First-principles data

Q: What does DFT-r2SCAN give for the (010) surface of Zr2MoBCN (Cmcm) (slab: large)?
A: The adsorption energy of NH3 by r2SCAN is -0.64 eV.

Q: What does DFT-r2SCAN give for VNiPt₂ (P4/mmm)?
A: The volume is 13.6 Å³ per atom.

Task: estimate the r2SCAN+rVV10 result for Mg2RuCl6 (R-3).
Answer: energy of formation -1.69 eV per atom

Task: estimate the DFT-PBEsol result for Nb₂PSe₂ (P6₃/mmc).
Answer: density 6.68 g/cm³ and states at Fermi level 0.56 per eV per atom